LuCuGe [P63/mmc]
functional: PET-OMAD-S (machine-learned potential)
lowest zone-center optical phonon frequency (negative if imaginary): -91.11 cm^-1

MgScHf [P3m1]
functional: HSE
lowest zone-center optical phonon frequency (negative if imaginary): 98.48 cm^-1

YMg2SbO6 [R3]
functional: r²SCAN
lowest zone-center optical phonon frequency (negative if imaginary): 174.5 cm^-1
⟨ε_∞⟩: 3.542
directionally averaged long-wavelength refractive index: 1.882
n_e − n_o: -0.026

WMoVCrC2 [P4mm]
functional: HSEsol
lowest zone-center optical phonon frequency (negative if imaginary): 131.3 cm^-1

vanadium diselenide (VSe2) [R-3m], on the lattice of TaSe2
functional: rVV10
lowest zone-center optical phonon frequency (negative if imaginary): 99.89 cm^-1

rhombohedral molybdenum disulphide
functional: GFN1-xTB (tight binding)
remark: doubtful: it relaxed to a cell whose proportions differ from the given one's by over 8%
lowest zone-center optical phonon frequency (negative if imaginary): 239.8 cm^-1

Ta2Nb7 [C2/m], +2% biaxial strain in the (100) plane
functional: GGA-PBEsol
lowest zone-center optical phonon frequency (negative if imaginary): 67.62 cm^-1

Fe3Ga [Immm], -1% uniaxial strain along [010]
functional: GGA-PBEsol
lowest zone-center optical phonon frequency (negative if imaginary): 145.9 cm^-1

wurtzite MgTe [P63mc], +0.75% biaxial strain in the (0001) plane
functional: HSE12s
lowest zone-center optical phonon frequency (negative if imaginary): 42.72 cm^-1

CaAu2Sn2 [I4/mmm]
functional: GGA-PBEsol
lowest zone-center optical phonon frequency (negative if imaginary): -43.24 cm^-1

AlB2As3 [P3m1]
functional: GGA-PBEsol
lowest zone-center optical phonon frequency (negative if imaginary): 73.41 cm^-1

La4Ti3O12 [R-3]
functional: GGA-PBEsol
lowest zone-center optical phonon frequency (negative if imaginary): 83.41 cm^-1
⟨ε_∞⟩: 6.100
directionally averaged long-wavelength refractive index: 2.470
n_e − n_o: -0.162